Calculated properties

Formula; Symmetry; Theory; Result
Fe2Rh9Cu; P4/mmm; r2SCAN; "Drude plasma frequency 4.43 eV; RMS Fermi velocity 3.38 ×10⁵ m/s; ρλ 9.27 ×10⁻¹⁶ Ω m²; lowest Drude plasma frequency 3.64 eV; Drude plasma energy (maximum over directions) 4.78 eV; electrical resistivity times electron mean free path (ρ·λ) for transport along the best axis 8.07 ×10⁻¹⁶ Ω m²"
Mg6Ir3Zn; C2/m; r2SCAN; "Drude plasma frequency 3.23 eV; RMS Fermi velocity 4.00 ×10⁵ m/s; ρλ 22.0 ×10⁻¹⁶ Ω m²; lowest Drude plasma frequency 2.28 eV; Drude plasma energy (maximum over directions) 4.00 eV; electrical resistivity times electron mean free path (ρ·λ) for transport along the best axis 15.4 ×10⁻¹⁶ Ω m²"
CuV2Se2S2; F-43m; r2SCAN; "Drude plasma frequency 0.69 eV; RMS Fermi velocity 1.33 ×10⁵ m/s; ρλ 205 ×10⁻¹⁶ Ω m²; current spin polarization -85 %"
Pd6Si5; P2_1/m; r2SCAN; "Drude plasma frequency 2.86 eV; RMS Fermi velocity 4.91 ×10⁵ m/s; ρλ 33.7 ×10⁻¹⁶ Ω m²; lowest Drude plasma frequency 1.78 eV; Drude plasma energy (maximum over directions) 4.12 eV; electrical resistivity times electron mean free path (ρ·λ) for transport along the best axis 18.1 ×10⁻¹⁶ Ω m²"
D03 YMg3; -; r2SCAN; "Drude plasma frequency 4.66 eV; RMS Fermi velocity 6.78 ×10⁵ m/s; ρλ 15.5 ×10⁻¹⁶ Ω m²"
YIrGe2; Immm; r2SCAN; "Drude plasma frequency 3.24 eV; RMS Fermi velocity 5.21 ×10⁵ m/s; ρλ 26.2 ×10⁻¹⁶ Ω m²; lowest Drude plasma frequency 2.30 eV; Drude plasma energy (maximum over directions) 4.53 eV; electrical resistivity times electron mean free path (ρ·λ) for transport along the best axis 13.4 ×10⁻¹⁶ Ω m²"
Ta3GeC2; P6_3/mmc; r2SCAN; "Drude plasma frequency 4.76 eV; RMS Fermi velocity 5.59 ×10⁵ m/s; ρλ 13.2 ×10⁻¹⁶ Ω m²; lowest Drude plasma frequency 4.60 eV; Drude plasma energy (maximum over directions) 4.84 eV; electrical resistivity times electron mean free path (ρ·λ) for transport along the best axis 12.4 ×10⁻¹⁶ Ω m²"
CrFeRh2; Pmmm; r2SCAN; "Drude plasma frequency 3.88 eV; RMS Fermi velocity 3.68 ×10⁵ m/s; ρλ 12.8 ×10⁻¹⁶ Ω m²; lowest Drude plasma frequency 3.80 eV; Drude plasma energy (maximum over directions) 3.96 eV; electrical resistivity times electron mean free path (ρ·λ) for transport along the best axis 11.0 ×10⁻¹⁶ Ω m²"
NiRu2Ga3; Cmmm; r2SCAN; "Drude plasma frequency 4.73 eV; RMS Fermi velocity 7.14 ×10⁵ m/s; ρλ 16.2 ×10⁻¹⁶ Ω m²; lowest Drude plasma frequency 4.08 eV; Drude plasma energy (maximum over directions) 5.27 eV; electrical resistivity times electron mean free path (ρ·λ) for transport along the best axis 13.4 ×10⁻¹⁶ Ω m²"
La6SnBi5; C2/m; r2SCAN+rVV10; "Drude plasma frequency 2.43 eV; RMS Fermi velocity 3.94 ×10⁵ m/s; ρλ 36.3 ×10⁻¹⁶ Ω m²; lowest Drude plasma frequency 2.35 eV; Drude plasma energy (maximum over directions) 2.50 eV; electrical resistivity times electron mean free path (ρ·λ) for transport along the best axis 33.9 ×10⁻¹⁶ Ω m²"
Y4PtAsTe2; P2/m; r2SCAN+rVV10; "Drude plasma frequency 2.65 eV; RMS Fermi velocity 3.56 ×10⁵ m/s; ρλ 26.3 ×10⁻¹⁶ Ω m²; lowest Drude plasma frequency 2.28 eV; Drude plasma energy (maximum over directions) 2.97 eV; electrical resistivity times electron mean free path (ρ·λ) for transport along the best axis 21.5 ×10⁻¹⁶ Ω m²"
Zr4Zn2In; Cc; r2SCAN; "Drude plasma frequency 1.20 eV; RMS Fermi velocity 1.46 ×10⁵ m/s; ρλ 54.0 ×10⁻¹⁶ Ω m²; lowest Drude plasma frequency 0.95 eV; Drude plasma energy (maximum over directions) 1.36 eV; electrical resistivity times electron mean free path (ρ·λ) for transport along the best axis 43.6 ×10⁻¹⁶ Ω m²"
Ba2AlNpS6; Fm-3m; r2SCAN; "Drude plasma frequency 1.39 eV; RMS Fermi velocity 3.22 ×10⁵ m/s; ρλ 85.2 ×10⁻¹⁶ Ω m²; current spin polarization 100 %"
Dy2Au2Sn; P4_2/mnm; r2SCAN; "Drude plasma frequency 3.41 eV; RMS Fermi velocity 5.37 ×10⁵ m/s; ρλ 25.0 ×10⁻¹⁶ Ω m²; lowest Drude plasma frequency 2.84 eV; Drude plasma energy (maximum over directions) 4.33 eV; electrical resistivity times electron mean free path (ρ·λ) for transport along the best axis 14.9 ×10⁻¹⁶ Ω m²"
Sc2PtCuAl4; Amm2; r2SCAN; "Drude plasma frequency 3.24 eV; RMS Fermi velocity 4.82 ×10⁵ m/s; ρλ 24.8 ×10⁻¹⁶ Ω m²; lowest Drude plasma frequency 2.02 eV; Drude plasma energy (maximum over directions) 3.96 eV; electrical resistivity times electron mean free path (ρ·λ) for transport along the best axis 17.1 ×10⁻¹⁶ Ω m²"
α-tantalum hemicarbide; -; r2SCAN; "Drude plasma frequency 3.80 eV; RMS Fermi velocity 6.04 ×10⁵ m/s; ρλ 22.4 ×10⁻¹⁶ Ω m²; lowest Drude plasma frequency 3.64 eV; Drude plasma energy (maximum over directions) 4.09 eV; electrical resistivity times electron mean free path (ρ·λ) for transport along the best axis 19.6 ×10⁻¹⁶ Ω m²"
CaAgBi2; P4/mmm; r2SCAN+rVV10; "Drude plasma frequency 7.31 eV; RMS Fermi velocity 11.9 ×10⁵ m/s; ρλ 11.7 ×10⁻¹⁶ Ω m²; lowest Drude plasma frequency 5.28 eV; Drude plasma energy (maximum over directions) 8.14 eV; electrical resistivity times electron mean free path (ρ·λ) for transport along the best axis 10.1 ×10⁻¹⁶ Ω m²"
Mn2Pd4Cu3; C2/m; r2SCAN; "Drude plasma frequency 3.75 eV; RMS Fermi velocity 5.32 ×10⁵ m/s; ρλ 19.8 ×10⁻¹⁶ Ω m²; lowest Drude plasma frequency 3.29 eV; Drude plasma energy (maximum over directions) 4.38 eV; electrical resistivity times electron mean free path (ρ·λ) for transport along the best axis 15.1 ×10⁻¹⁶ Ω m²"
CuGa2SeS3; P1; r2SCAN; "Drude plasma frequency 1.50 eV; RMS Fermi velocity 1.96 ×10⁵ m/s; ρλ 48.6 ×10⁻¹⁶ Ω m²; lowest Drude plasma frequency 1.42 eV; Drude plasma energy (maximum over directions) 1.57 eV; electrical resistivity times electron mean free path (ρ·λ) for transport along the best axis 44.9 ×10⁻¹⁶ Ω m²"
ScMn2SiC; Cmcm; r2SCAN; "Drude plasma frequency 2.94 eV; RMS Fermi velocity 3.24 ×10⁵ m/s; ρλ 19.5 ×10⁻¹⁶ Ω m²; lowest Drude plasma frequency 2.41 eV; Drude plasma energy (maximum over directions) 3.22 eV; electrical resistivity times electron mean free path (ρ·λ) for transport along the best axis 16.8 ×10⁻¹⁶ Ω m²"
La2AuGa10; I4/mmm; r2SCAN; "Drude plasma frequency 4.37 eV; RMS Fermi velocity 7.30 ×10⁵ m/s; ρλ 20.7 ×10⁻¹⁶ Ω m²; lowest Drude plasma frequency 1.93 eV; Drude plasma energy (maximum over directions) 5.18 eV; electrical resistivity times electron mean free path (ρ·λ) for transport along the best axis 15.0 ×10⁻¹⁶ Ω m²"
YAg2Al2; P4/nmm; r2SCAN; "Drude plasma frequency 5.70 eV; RMS Fermi velocity 7.34 ×10⁵ m/s; ρλ 11.6 ×10⁻¹⁶ Ω m²; lowest Drude plasma frequency 5.37 eV; Drude plasma energy (maximum over directions) 5.85 eV; electrical resistivity times electron mean free path (ρ·λ) for transport along the best axis 10.7 ×10⁻¹⁶ Ω m²"
La6SbSe2S3; C2/m; r2SCAN+rVV10; "Drude plasma frequency 2.97 eV; RMS Fermi velocity 4.51 ×10⁵ m/s; ρλ 26.8 ×10⁻¹⁶ Ω m²; lowest Drude plasma frequency 2.52 eV; Drude plasma energy (maximum over directions) 3.27 eV; electrical resistivity times electron mean free path (ρ·λ) for transport along the best axis 23.4 ×10⁻¹⁶ Ω m²"
ZrAg3; Pmmn; r2SCAN; "Drude plasma frequency 3.73 eV; RMS Fermi velocity 3.85 ×10⁵ m/s; ρλ 14.5 ×10⁻¹⁶ Ω m²; lowest Drude plasma frequency 3.22 eV; Drude plasma energy (maximum over directions) 4.57 eV; electrical resistivity times electron mean free path (ρ·λ) for transport along the best axis 9.60 ×10⁻¹⁶ Ω m²"